Simulation summary

| compound | symmetry | method | surface energy [J/m²] |
|---|---|---|---|
| Cr₂Mn₃H₅ (0001) | P-3m1, No. 164 | r²SCAN | 1.15 |